HSE06@PBE gives the ordered Ga$_{0.5}$Al$_{1.5}$S$_{3}$(010) surface (space group Cm, no. 8) (5.4 Å slab) a computed direct band gap of 2.866 eV.
PBE+D3(BJ) gives a sheet of indium(III) antimonide (InSb) (space group P4/nmm, no. 129) (3-layer slab) an E$_{vac}$ − E$_{F}$ of 4.64 eV. Experimentally, InSb (zinc blende, F-43m) has a work function of 4.77 eV.
HSE06@PBE predicts that the B3 aluminum antimonide(110) surface (13.2 Å slab) has an ionization potential of 5.15 eV. Experiment gives it an ionisation energy of 5.15 eV (single crystal, (110) face, photoelectric threshold).
PBEsol+D3 gives the (111) surface of Cu (space group Fm-3m) (6.3 Å film) (remark: doubtful) a N(E) within ~0.2 eV of E$_{F}$ of 0.295 states/eV per atom.
PBE predicts that H$_\text{i}$ (q = 0) in B1 zirconium mononitride (N-rich limit, 32-atom supercell) has a formation energy E$_{f}$ of 1.43 eV.
r2SCAN+rVV10 gives Va$_\text{Pb}$ (q = 0) in α-lead monoxide (space group P4/nmm, no. 129) ((001) biaxial strain ε = -1.5%, 32-atom cell, O-rich limit) (remark: doubtful: it includes the strain energy of another functional's geometry) a formation energy E$_{f}$ of 2.04 eV.
PBE predicts that ordered Sn$_{0.25}$Si$_{0.75}$ (space group P3m1, no. 156) has an a of 4.056 Å, a cell length c of 6.728 Å, a calculated density of 3.517 g cm⁻³, a nearest-neighbor distance averaged over all atoms of 2.438 Å and a shortest distance between non-H atoms of 2.377 Å.
PET-OMat-S (machine-learned potential) predicts that ordered PbTe$_{0.25}$S$_{0.75}$ (space group Pm$\bar{3}$m, no. 221) (remark: doubtful: the cell and its end members may not have kept one structure) has an alloy formation enthalpy from the Fm$\bar{3}$m parent compounds PbS and PbTe of 65.85 meV per atom.
SevenNet-0 (machine-learned potential) gives chalcopyrite magnesium silicon arsenide a maximum zone-centre vibrational frequency of the computational cell of 354.8 cm^-1.
PBE+D3(BJ) predicts that Sb$_\text{i}$ (q = 0) in magnesium antimonide (Mg$_{3}$Sb$_{2}$) (space group C2/m, no. 12) ((10$\bar{1}$0) biaxial strain ε = -2%, 30-atom cell, Mg-rich limit) (remark: doubtful: it includes the strain energy of another functional's geometry) has a formation energy E$_{f}$ of 3.17 eV.
PBEsol predicts that a (100) film of LaFeSi (thickness ≈ 8 Å, indices referred to the ordered cell, Ce substituted for the outermost La) (remark: doubtful) has a N(E) within ~0.2 eV of E$_{F}$ of 1.059 states/eV per atom.
PET-OMAD-S (machine-learned potential) gives a (110) slab of sodium bismuthide (Na$_{3}$Bi) (space group Fm$\bar{3}$m, no. 225) (16.1 Å slab) an E$_{surf}$ of 0.33 J m-2.
vdW-DF-C09 predicts that Va$_\text{W}$ (q = 0) (next to 3 Se and 3 Te) in ordered W$_{0.5}$Mo$_{0.5}$Se$_{0.25}$Te$_{1.75}$ (space group P3m1, no. 156) (36 atoms per supercell, pure elements as reference) (remark: doubtful: it includes the strain energy of another functional's geometry) has a formation energy E$_{f}$ of 3.08 eV.
PBE gives Va$_\text{S}$ (q = 0) (site 1 of 3) in ordered CdS$_{0.6}$Se$_{0.4}$ (space group R3m, no. 160) (30 atoms per supercell) an average outward breathing displacement of the defect's nearest neighbours of -0.235 Å and a maximum host-atom displacement Δr$_{max}$ of 0.729 Å.
HSE06@PBE gives KNa2AuO2 (space group Pnnm) a computed maximum gap around the Fermi energy of 3.547 eV and a computed ε(lowest unoccupied) − ε(highest occupied) of 3.547 eV.
PW91 predicts that a neutral V vacancy in AlVN2H (space group P-6m2) (under +2% of biaxial strain in the (0001) plane (on the ordered crystal's own axes), 35-atom cell) has a N(E) within ~0.4 eV of E$_{F}$ of 0.221 states/eV per atom, a net spin magnetization integrated over the cell of 0.003 Bohr magnetons and a maximum local spin moment of 0.001 Bohr magnetons.
HSE06@PBE predicts that the ordered Mg$_{0.25}$Zn$_{0.75}$O(010) surface (space group Amm2, no. 38) (11.9 Å slab) has an ionization potential of 6.31 eV.
PBE predicts that a (100) slab of titanium orthosilicate (TiSiO$_{4}$) (space group Cmmm, no. 65) (9.4 Å slab) has a nearest-neighbor distance averaged over all atoms of 1.796 Å, a film thickness (nucleus to nucleus) of 8.789 Å and a closest atom–atom distance of 1.707 Å.
PBEsol gives AlBN$_{2}$ (space group Cm, no. 8) an alloy formation enthalpy from the P63mc parent compounds BN and AlN of 333.0 meV per atom.
LAK predicts that the (11-20) surface of SnGe2S3 (space group P3m1) (7.7 Å film) has an ionization potential of 4.87 eV.
vdW-DF-cx gives ordered WSe$_{0.5}$Te$_{1.5}$ (space group Pm, no. 6) a N(E) within ~0.4 eV of E$_{F}$ of 0.295 states/eV per atom.
PBE+D3(BJ) predicts that a sheet of Sb2SeTe2 (space group R3m) (1 layer) (remark: doubtful) has an EA of 4.54 eV.
HSE06 predicts that Bi$_{2}$ScSbSe$_{2}$Te$_{4}$ (space group Pm, no. 6) has a computed band gap of 0.93 eV.
PBE gives Na$_{3}$Ag$_{2}$Cl$_{5}$ (space group C2/m, no. 12) a bulk modulus K of 30 GPa.
r2SCAN predicts that H$_\text{i}$ (q = 0) in AlIr (space group R$\bar{3}$m, no. 166) (32 atoms per supercell) has a N(E) within ~0.4 eV of E$_{F}$ of 0.468 states/eV per atom.
PBEsol predicts that the MgSc$_{2}$Al(110) surface (space group Fm$\bar{3}$m, no. 225) (7.3 Å slab) has a nearest-neighbor distance averaged over all atoms of 2.926 Å, a film thickness (nucleus to nucleus) of 5.447 Å and a closest atom–atom distance of 2.901 Å.
r2SCAN gives the wurtzite zinc(II) oxide(10$\bar{1}$0) surface (space group P6$_{3}$mc, no. 186) (8.4 Å slab) a computed direct band gap of 1.376 eV. In experiments on bulk ZnO (wurtzite, P63mc), the band gap is 3.37 eV (bulk).
r2SCAN predicts that the rock-salt barium sulphide(110) surface (space group Fm$\bar{3}$m, no. 225) (9.1 Å slab) (remark: doubtful: it includes the strain energy of another functional's geometry) has an E$_{surf}$ of 0.71 J m-2.
r2SCAN+rVV10 predicts that a sheet of ZrSSe (space group P-3m1) (2 layers) has an ionization potential of 6.74 eV.
BLYP gives a (100) film of MoPt (t$_{film}$ ≈ 11 Å, surface ∥ parent {0001}_hex, Co replacing the outermost Mo) a magnetic moment of 0.40 μB/atom.
LDA gives the NiAg(11$\bar{2}$0) surface (space group P$\bar{6}$m2, no. 187) (5.4 Å slab) (remark: doubtful) a N(E) within ~0.2 eV of E$_{F}$ of 1.369 states/eV per atom and a maximum local spin moment of 0.552 Bohr magnetons.
rSCAN predicts that the chalcopyrite silver thiogallate(110) surface (space group I$\bar{4}$2d, no. 122) (12.0 Å slab) has a computed band gap of 2.04 eV. When bulk AgGaS2 (I-42d) is measured, the band gap is 2.75 eV (298 K).